Calculated properties

rev-vdW-DF2 run on Rh(EtCp)(cod) adsorbed on Rh(111) precovered with 10.2 H per nm², 1.57 nm² cell, cod: 1,5-cyclooctadiene finished: net Bader charge of the adsorbate = 0.28 e, ΔΦ_ads = -1.52 eV, highest unscaled harmonic adsorbate frequency ω_max = 3119 cm⁻¹
r2SCAN ΔSCF on r2SCAN+rVV10 geometries run on fluorinated m-HfO₂(001) with 7.6 bridging F/nm², O atom (bonded to Ru, and to Hf of the surface) of intact adsorbed RuO4, 0.95 nm⁻² coverage (remark: not checked against measurements; one of several forms of this termination; the surface is metastable, as it has a lower form; less sure, as electrons probably drifted into a level that the hole pulls down) finished: O 1s binding energy shift relative to O bonded to Ru in gas-phase RuO₄ = -1.02 eV, final-state component ΔE_final of the O 1s shift from O bonded to Ru in RuO₄ gas = -1.66 eV
rev-vdW-DF2 run on CH₃CH(CH₃)OH on CO-precovered Mo(110) (10.7 CO/nm²), simulation cell of 1.12 nm² in the surface plane (remark: this method missed its lab check on clean surfaces; it binds differently on the clean surface) finished: adsorption energy relative to that on the clean surface (positive = destabilized) = 0.78 eV
r2SCAN with semicore states run on amorphous multicomponent oxide with In, Ga and Zn cations in a mole ratio of 2:3:1, O atom (bonded to 2 In, 1 Ga and 1 Zn at 1.88 to 2.26 Å), non-defective cell, melt-quench realization 6 (remark: such values missed their lab check; a learned potential made the glass) finished: ¹⁷O quadrupolar coupling constant C_Q = -1.62 MHz
r2SCAN+rVV10 run on zinc-blende ZnS(110) with one H₂S per top-layer Zn, one in three split into SH and H, with adsorbed CO, molecular adsorption, coverage 0.82 nm⁻² (remark: the surface is metastable, as it has a lower form) finished: surface distortion energy = 0.00 eV, molecular deformation energy on adsorption = 0.00 eV, interaction term of the adsorption energy, with adsorbate and surface in their deformed geometries = -0.19 eV, nonlocal vdW term of the adsorption energy = -0.09 eV, zero-point vibrational energy difference upon adsorption = 0.02 eV, highest harmonic ν̃ of the adsorbate = 2191 cm⁻¹
rev-vdW-DF2 run on Sc-terminated ScSi(010) surface with one Sc atom at 2.6 Å depth replaced by Ga, axis convention c < a < b (remark: this method missed its lab check on pure metals; run without spin, though it may be magnetic) finished: substitutional incorporation energy (Ga source: gaseous GaH₃ minus 3/2 H₂, Sc sink: crystalline Sc) = 1.30 eV
DFT-HSE06 run on interstitial hydrogen near the interfaces of a ZrO₂/SiO₂ bilayer dielectric on Si(001), 0.7 Å into the amorphous SiO2 from interface 1, the upper (001) face of Si against SiO2, bonded to 2 Si at charge +1, bonded to 1 Zr at charge -1 (remark: one site in one model; shallow levels aren't counted; its depth differs with its charge) finished: equilibrium charge state at EF = E_VBM of Si = 1 e, stable charge state with the Fermi level at the conduction band minimum of Si = -1 e
LC-ωPBE-D3(BJ)/SMD//B3LYP-D4 run on silicon nitride wet-etch step in which H2O cleaves the Si-N bond of the model cluster SiF₃-NHSiF₃ in aqueous solution, extra explicit H2O: 3, medium: pure water, mechanism: associative (remark: this method missed its lab check; ωB97M-V's Si-N barriers are far below those from measured etch rates) finished: effective activation Gibbs energy at 25 °C (maximum rise above the lowest preceding minimum, reactants included) = 32.1 kJ/mol, log10(k_Eyring/s⁻¹) per bond at 25 °C in pure water = 7.2
r2SCAN on r2SCAN+rVV10 geometries run on bare TiN(100) surface, surface Ti atom (bonded to 5 N, and to Cl of the adsorbate; level with the adsorbate-free surface's top heavy atom; one of 2 alike) beside the adsorbed product of the step TiCl4 → TiCl3* + Cl*, 0.86 nm⁻² coverage (remark: not fully relaxed in its magnetic state; the product may have lower forms) finished: ground-state q_Bader(Ti) = 1.82 e, QTAIM charge of Ti in the presence of the core hole, including the hole's charge = 1.44 e, local spin magnetic moment on Ti in the ground state = 0.00 μ_B, spin moment on the titanium atom in the core-hole final state = -0.20 μ_B
DD-RSH-CAM run on ordered In₀.₅Al₀.₅P [P4̄m2, No. 115], phosphorus-site hydrogen (HP) (remark: a charge may not be stable) finished: transition level ε(2−/−) measured from the VBM = 2.08 eV, transition level ε(2−/−) measured down from the CBM = 0.30 eV
DFT-HSE06 run on ordered Hf₀.₅Zr₀.₅O₂ [Pc, No. 7], complex formed by oxygen-site nitrogen and hafnium-site tantalum (NO–TaHf), chemically ordered alloy, most stable configuration at every charge state (remark: the supercell may bias an open shell's anisotropy; not checked against measurements) finished: variation in defect formation energy with Fermi level at the top of the valence band, charge state -1, isotropic volume change of -1.5% = 24 meV, variation in defect formation energy with Fermi level at the top of the valence band, charge state -1, isotropic volume change of +1.5% = -21 meV, change in defect formation energy at -2% biaxial strain in the (001) plane for charge state -1, with the Fermi level at the VBM = -18 meV, change in defect formation energy at +2% biaxial strain in the (001) plane for charge state -1, with the Fermi level at the VBM = -33 meV, formation energy relative to the unstrained crystal at -1% strain under [100] uniaxial stress, charge -1, Fermi energy at the valence band edge = -36 meV, formation energy relative to the unstrained crystal at +1% strain under [100] uniaxial stress, charge -1, Fermi energy at the valence band edge = 31 meV
DFT-HSE06 run on silicon vacancy (V_Si) in the vicinity of the Si(001)-HfO₂ interface, 1.6 Å into the Si from interface 2, the lower (001) face of Si against HfO2, at a site bonded to 4 Si, Fermi level at the VBM of Si, against Si (remark: one site in one model; a nearby site is lower; a lower state of another sort isn't counted; includes a wider rearrangement of the stack; not converged with the cell's size; not checked against measurements) finished: ΔEf, charge state 0 = 2.89 eV
RPBE on r2SCAN geometries run on PtAl2 [Fm-3m], dissolved W, rich limits set by the pure elements or spontaneous vacancies, ignoring other compounds (remark: the same calculation in r2SCAN missed its lab check) finished: equilibrium activation energy for diffusion by the Al vacancy mechanism, relative to its most stable site (Pt-rich limit) = 2.33 eV, equilibrium Ea for Al-vacancy-assisted diffusion from the ground-state site, Al-rich = 4.09 eV
B2GP-PLYP-D3(BJ)//ωB97X-D3(BJ) run on gas-phase dissociative ionization e⁻ + Ge(OH)(iPr-amd) → Ge(iPr-amd) + OH⁺ + 2 e⁻, iPr-amd: N,N'-diisopropylacetamidinato (remark: not checked against measurements) finished: thermochemical threshold at 0 K = 17.05 eV
r2SCAN+rVV10 run on α-cristobalite SiO₂(101) slab with 4.9 single Si–OH groups per square nanometer of surface, reaction Mg-O-H* + AlMe3 → Mg-O-AlMe2* + CH4 (next cycle's ligand exchange; following O-H* + MgCp2 → O-Mg(C5H5)* + CpH and then O-Mg(C5H5)* + H2O → O-Mg(OH)* + CpH; the grafted Mg is bonded to two O and one OH of the surface), periodic cell with a 1.63 nm² cross section (remark: the reference surface relaxed to a lower form; the starting fragment isn't quite the equation's; the surface rearranged as it relaxed) finished: post-reaction bond distance R(Al-O) of the newly formed bond = 1.68 Å
PBEsol on HSE06 geometries run on gallium arsenide (GaAs), complex formed by a gallium-on-arsenic antisite and a gallium-on-arsenic antisite (GaAs–GaAs), charge -1, spin 1/2, about C1 symmetry, nucleus: As with 4 Ga at 2.45 to 2.49 Å, 4.14 Å from the atom with the most spin (remark: sensitive to the k-mesh; the isotropic part lacks core polarization; in a test radical the isotropic part was over 25% off the all-electron value) finished: Fermi contact hyperfine constant of ⁷⁵As = 22.0 MHz, b(⁷⁵As) (anisotropic hf term, A∥ = a + 2b) = 14.0 MHz
DFT-r2SCAN run on La on Ta's site in amorphous TaC, mean over sites (remark: not checked against measurements; a learned potential made the glass; sites were chosen for an easy hop of the host's atom) finished: binding energy of the solute–V_Ta pair at neighbouring sites (positive = bound) = 2.04 eV
DD-r2SCAN run on diamond cubic Si [Fd-3m], Bi on Si's site next to interstitial Si, in its lowest form at each charge finished: defect relaxation volume in charge state -1 at EF = E_VBM = 25.1 Å³, relaxation volume in charge state -1 with the Fermi level at the conduction band minimum = 27.8 Å³, min. slope of formation energy vs. (001) biaxial tensile strain across orientational variants of the defect, q = -1, EF = VBM = -336 meV/%, maximum dE_f/dε over defect orientations for biaxial tensile strain in the (001) plane, q = -1, EF at the VBM = 83 meV/%, minimum ∂E_form/∂ε over orientations, uniaxial tension along [110] with lateral relaxation, charge state -1, Fermi level at Ev = -193 meV/%, maximum strain derivative of the defect formation energy over orientations, uniaxial tension along [110], charge state -1, Fermi level at the VBM = 41 meV/%
DFT-PBEsol run on F adatom on bare InP(110) (remark: the same calculation in r2SCAN+rVV10 missed its lab check on barriers) finished: Ea for hopping along the fast-diffusion direction = 0.245 eV, adatom migration barrier for hopping in the second most favorable direction = 0.672 eV
DFT-r2SCAN run on 4H-SiC [P63mc], B on C's site next to Cl on C's site, 4H polytype, charge -2, on the C site with 4 Si at 1.88 to 1.90 Å and the C site with 4 Si at 1.89 Å, atom: B with 4 Si at 1.86 to 1.92 Å, part of the defect finished: B Bader charge q (ground state) = -2.63 e
harmonic transition-state theory on optB88-vdW//rev-vdW-DF2 run on reaction Hf(NH2)Cp2* → HfCp2(NH)* + H* on Hf/N-terminated HfN(100) (remark: the same calculation in rev-vdW-DF2 missed its lab check on barriers; an adsorbate's ring lies on the surface, and has nearly left its metal) finished: lg(k_rev/s⁻¹) at 300 °C, site-normalised, unit coverages = -1.5
r2SCAN+rVV10//rev-vdW-DF2 run on reaction Ir(hfac)(CO)₂* → Ir(hfac)(CO)* + CO* on Ir(111) precovered with 15.5 Zn per nm², 1.61 nm² cell, hfac: hexafluoroacetylacetonate (remark: the same calculation in rev-vdW-DF2 missed its lab check on clean surfaces' barriers) finished: Ea from the adsorbed reactant = 1.26 eV, ETS relative to the gas-phase reactant = -0.44 eV
DFT-r2SCAN run on Al7BN8 [Cm], Ir on Al's site, an ordered alloy, on the 4b site with 4 N neighbours at a mean 1.90 Å (remark: this charge state isn't settled) finished: Bader charge on Ir for defect charge state q = 0 = 0.73 e
PBE0-D3(BJ)//ωB97X-D3(BJ) run on the gas-phase oxidative addition Ru(dmbd)(CO)2 + H2S → RuH(dmbd)(SH)(CO)2, dmbd: 2,3-dimethylbutadiene (remark: the same calculation in ωB97M-V missed its lab check on transition metals' reaction enthalpies; a species has a lower, rearranged form; the path may end in a higher isomer of the product) finished: enthalpy change of the reaction at 298 K = -75.5 kJ/mol